formula  case  functional  remark  result
gaseous Sn(OMe)2  name: dimethoxotin  CCSD(T)//ωB97X-D3(BJ)  not checked against measurements  vertical ionization energy 9.50 eV; adiabatic ionization energy (the cation is rearranged) 8.45 eV; vertical electron affinity 0.36 eV; adiabatic electron affinity 0.67 eV; anion vertical detachment energy 1.05 eV
gaseous SiCl3(OiPr)  name: trichloro(isopropoxy)silane  B2GP-PLYP-D3(BJ)//ωB97X-D3(BJ)  not checked against measurements  vertical ionization energy 11.03 eV; adiabatic ionization energy 10.12 eV; adiabatic electron affinity 0.29 eV; anion vertical detachment energy 2.52 eV
gaseous GeCl(NH2)2  name: diamidochlorogermanium  ωB97M-V//ωB97X-D3(BJ)  not checked against measurements  vertical ionization energy 8.35 eV; adiabatic ionization energy 6.82 eV; vertical electron affinity 1.49 eV; adiabatic electron affinity 2.49 eV; anion vertical detachment energy 3.50 eV
gaseous Hf(OtBu)4  name: tetrakis(tert-butoxo)hafnium  r2SCAN-D4//ωB97X-D3(BJ)  not checked against measurements  vertical ionization energy 8.11 eV; adiabatic ionization energy 8.17 eV
gaseous CoOCl  name: chlorooxocobalt  PBE0-D3(BJ)//ωB97X-D3(BJ)  not checked against measurements; the double hybrid and the other functionals disagree  vertical ionization energy 11.14 eV
gaseous 1,2,4,5-C6H2F4  name: 1,2,4,5-tetrafluorobenzene  r2SCAN-D4//ωB97X-D3(BJ)  this method's mean absolute error is over its lab check's limit  vertical ionization energy 9.23 eV
gaseous Ir(NMe2)3  name: tris(dimethylamido)iridium  B2GP-PLYP-D3(BJ)//ωB97X-D3(BJ)  not checked against measurements  vertical ionization energy 6.66 eV; adiabatic ionization energy 6.65 eV; adiabatic electron affinity -0.22 eV; anion vertical detachment energy 0.78 eV
gaseous CrH  name: chromium monohydride  r2SCAN-D4//ωB97X-D3(BJ)  not checked against measurements  vertical ionization energy 7.94 eV; adiabatic ionization energy 7.93 eV; vertical electron affinity 0.36 eV
gaseous SnF4(PH3)  name: tetrafluoro(phosphine)tin  B2GP-PLYP-D3(BJ)//ωB97X-D3(BJ)  not checked against measurements  vertical ionization energy 11.95 eV; adiabatic ionization energy (the cation is in loosely held pieces) 9.91 eV; vertical electron affinity 0.66 eV; adiabatic electron affinity (the anion is in loosely held pieces) 2.00 eV; anion vertical detachment energy (the anion is in loosely held pieces) 4.18 eV
gaseous AlCl2(OCH2CF3)  name: dichloro(2,2,2-trifluoroethoxo)aluminium  B2GP-PLYP-D3(BJ)//ωB97X-D3(BJ)  not checked against measurements  vertical ionization energy 11.41 eV; adiabatic ionization energy 10.63 eV; adiabatic electron affinity 1.18 eV; anion vertical detachment energy 2.87 eV
gaseous Ga(OH2)  name: aquagallium  B2GP-PLYP-D3(BJ)//ωB97X-D3(BJ)  not checked against measurements  vertical ionization energy 5.17 eV; adiabatic ionization energy 5.08 eV; adiabatic electron affinity (the anion is in loosely held pieces) 0.37 eV; anion vertical detachment energy (the anion is in loosely held pieces) 0.54 eV
gaseous PS  name: phosphorus monosulfide  PBE0-D3(BJ)//ωB97X-D3(BJ)  not checked against measurements  vertical ionization energy 8.18 eV; adiabatic ionization energy 8.11 eV; vertical electron affinity 1.47 eV; adiabatic electron affinity 1.65 eV; anion vertical detachment energy 1.77 eV
gaseous InCl(NMe3)  name: chloro(trimethylamine)indium  PBE0-D3(BJ)//ωB97X-D3(BJ)  not checked against measurements  vertical ionization energy 7.97 eV; adiabatic ionization energy 7.68 eV; adiabatic electron affinity 0.22 eV; anion vertical detachment energy 0.30 eV
gaseous RuF3(NH2)  name: amidotrifluororuthenium  r2SCAN-D4//ωB97X-D3(BJ)  not checked against measurements; a ground state's spin is unsure  vertical ionization energy 10.03 eV; adiabatic ionization energy 9.44 eV; vertical electron affinity 2.94 eV; adiabatic electron affinity 3.12 eV
gaseous Si(SiH3)F3  name: trifluoro(silyl)silane  PBE0-D3(BJ)//ωB97X-D3(BJ)  -  vertical ionization energy 11.64 eV; adiabatic ionization energy 10.43 eV
gaseous Ni(dmamp)2  name: bis(1-dimethylamino-2-methyl-2-propoxo)nickel  r2SCAN-D4//ωB97X-D3(BJ)  not checked against measurements  vertical ionization energy 5.91 eV; adiabatic ionization energy 5.64 eV; adiabatic electron affinity 0.06 eV; anion vertical detachment energy 0.66 eV
gaseous SiH2Ph  name: dihydrido(phenyl)silicon  CCSD(T)//ωB97X-D3(BJ)  not checked against measurements  vertical ionization energy 7.50 eV; adiabatic ionization energy 6.80 eV; vertical electron affinity 1.04 eV; adiabatic electron affinity 1.51 eV; anion vertical detachment energy 1.95 eV
gaseous MoCpBr  name: bromo(cyclopentadienyl)molybdenum  B2GP-PLYP-D3(BJ)//ωB97X-D3(BJ)  not checked against measurements  vertical ionization energy 6.74 eV; adiabatic ionization energy 6.54 eV; vertical electron affinity 1.01 eV; adiabatic electron affinity 1.06 eV; anion vertical detachment energy 1.04 eV
gaseous AlMe3(SMe2)  name: (dimethyl sulfide)trimethylaluminium  ωB97M-V//ωB97X-D3(BJ)  not checked against measurements  vertical ionization energy 8.99 eV; adiabatic ionization energy 7.96 eV; adiabatic electron affinity (the anion is in loosely held pieces) 0.29 eV
gaseous Sn(OAc)  name: (acetato)tin  CCSD(T)//ωB97X-D3(BJ)  not checked against measurements  vertical ionization energy 6.72 eV; adiabatic ionization energy 6.58 eV; vertical electron affinity 0.48 eV; adiabatic electron affinity (the anion is rearranged) 0.83 eV; anion vertical detachment energy (the anion is rearranged) 1.46 eV
gaseous Ir(O)H  name: hydridooxoiridium  B2GP-PLYP-D3(BJ)//ωB97X-D3(BJ)  not checked against measurements  vertical ionization energy 9.48 eV; adiabatic ionization energy 9.48 eV; vertical electron affinity 1.80 eV; adiabatic electron affinity 2.04 eV; anion vertical detachment energy 2.19 eV
gaseous Ru(CO)2  name: dicarbonylruthenium  PBE0-D3(BJ)//ωB97X-D3(BJ)  not checked against measurements  vertical ionization energy 7.56 eV; adiabatic ionization energy 7.44 eV; vertical electron affinity 0.99 eV; adiabatic electron affinity 1.37 eV; anion vertical detachment energy 1.97 eV
gaseous SbOBr2  name: dibromooxoantimony  CCSD(T)//ωB97X-D3(BJ)  not checked against measurements; not a one-electron transition, so may not be a spectrum's first strong band  vertical ionization energy 10.20 eV
gaseous InCl(OH2)  name: aquachloroindium  ωB97M-V//ωB97X-D3(BJ)  not checked against measurements  vertical ionization energy 9.15 eV; adiabatic ionization energy 8.57 eV; vertical electron affinity 0.07 eV; adiabatic electron affinity (the anion is in loosely held pieces) 0.48 eV; anion vertical detachment energy (the anion is in loosely held pieces) 0.94 eV
gaseous Ga(MeCp)Me  name: methyl(methylcyclopentadienyl)gallium  B2GP-PLYP-D3(BJ)//ωB97X-D3(BJ)  not checked against measurements  vertical ionization energy 6.62 eV; adiabatic ionization energy 5.22 eV; vertical electron affinity 0.75 eV; adiabatic electron affinity (the anion is rearranged) 1.61 eV; anion vertical detachment energy (the anion is rearranged) 2.28 eV
gaseous WFCl5  name: pentachlorofluorotungsten  ωB97M-V//ωB97X-D3(BJ)  not checked against measurements  vertical ionization energy 11.38 eV; adiabatic ionization energy 10.28 eV
gaseous W(C6H6)(CO)2  name: (benzene)dicarbonyltungsten  r2SCAN-D4//ωB97X-D3(BJ)  not checked against measurements  vertical ionization energy 7.07 eV; adiabatic ionization energy 6.94 eV; vertical electron affinity 1.28 eV; adiabatic electron affinity 1.57 eV; anion vertical detachment energy 1.90 eV
gaseous CoF2(NH2)  name: amidodifluorocobalt  PBE0-D3(BJ)//ωB97X-D3(BJ)  not checked against measurements  vertical ionization energy 10.36 eV; vertical electron affinity 2.27 eV
gaseous RhCp(CO)(NCMe)  name: (acetonitrile)(carbonyl)(cyclopentadienyl)rhodium  B2GP-PLYP-D3(BJ)//ωB97X-D3(BJ)  not checked against measurements  vertical ionization energy 6.41 eV; adiabatic ionization energy 6.23 eV; adiabatic electron affinity (the anion is rearranged) 0.56 eV; anion vertical detachment energy (the anion is rearranged) 1.89 eV
gaseous YCp  name: (cyclopentadienyl)yttrium  B2GP-PLYP-D3(BJ)//ωB97X-D3(BJ)  not checked against measurements; a ground state's spin is unsure  vertical ionization energy 5.53 eV; adiabatic ionization energy 5.50 eV; vertical electron affinity 0.24 eV; adiabatic electron affinity 0.31 eV
gaseous SiF(OH)3  name: fluorotrihydroxysilane  PBE0-D3(BJ)//ωB97X-D3(BJ)  not checked against measurements  vertical ionization energy 11.90 eV; adiabatic ionization energy 11.17 eV
gaseous AsCl2Br  name: bromodichloroarsine  CCSD(T)//ωB97X-D3(BJ)  -  vertical ionization energy 10.49 eV